{"formula": "BaPd₅Al₂", "sg": "Immm, No. 71", "xc": "r2SCAN", "density of states at the Fermi level [per eV per atom]": 0.28}
{"formula": "Y₂NiZn₁₆", "sg": "R3m, No. 160", "xc": "r2SCAN", "density of states at the Fermi level [per eV per atom]": 0.35}
{"formula": "CuNiCoSe4", "sg": "Imma", "xc": "r2SCAN", "density of states at the Fermi level [per eV per atom]": 0.36}
{"formula": "La₂SeS", "sg": "R3̄m, No. 166", "xc": "r2SCAN+rVV10", "density of states at the Fermi level [per eV per atom]": 0.49}
{"formula": "ScTiB₃", "sg": "Cmcm, No. 63", "xc": "r2SCAN", "density of states at the Fermi level [per eV per atom]": 0.35}
{"formula": "HfNi₉Zn₂", "sg": "P4/mmm, No. 123", "xc": "r2SCAN", "density of states at the Fermi level [per eV per atom]": 0.60}
{"formula": "BaCaLa₂Pt", "sg": "P4/mmm, No. 123", "xc": "r2SCAN", "density of states at the Fermi level [per eV per atom]": 0.93}
{"formula": "TiMo₂NiP₄", "sg": "P3̄m1, No. 164", "xc": "r2SCAN", "density of states at the Fermi level [per eV per atom]": 0.40}